Computed values

We ran r²SCAN on a neutral $\mathrm{Br_{i}}$ center in Cs$_{2}$AuBr$_{7}$ (I4/mmm) (30-atom cell) and found that its maximum atomic displacement in the host lattice is 0.728 angstrom.
When a neutral $\mathrm{I_{i}}$ center in I (P2/c) (32-atom cell) is calculated with rVV10, the maximum atomic displacement in the host lattice is 1.423 angstrom.
When a neutral Li interstitial in SrMoF6 (P312) (24-atom cell) is calculated with r²SCAN, the maximum atomic displacement in the host lattice is 0.232 angstrom.
We ran PBEsol on a neutral Cr interstitial in CrVP2O8F2 (P-1) (28-atom cell) and found that its maximum atomic displacement in the host lattice is 0.420 angstrom.
We ran r²SCAN on a neutral In vacancy (site 1 of 3) in In3Al3N4As2 (Cm) (36-atom cell) and found that its maximum atomic displacement in the host lattice is 0.656 angstrom.
When a neutral Sc interstitial in Sc6GeSe2S3 (C2/m) (36-atom cell) is calculated with r²SCAN, the maximum atomic displacement in the host lattice is 1.385 angstrom.
We ran r²SCAN on a neutral $\mathrm{F_{i}}$ center in MgCd$_{2}$Zn$_{3}$S$_{6}$ (Cm) (36-atom cell) and found that its maximum atomic displacement in the host lattice is 0.386 angstrom.
We ran HSE06 on a neutral $\mathrm{V_{O}}$ center in Rb$_{5}$AuO$_{2}$Po (P4/mmm) (36-atom cell) and found that its maximum atomic displacement in the host lattice is 0.143 angstrom.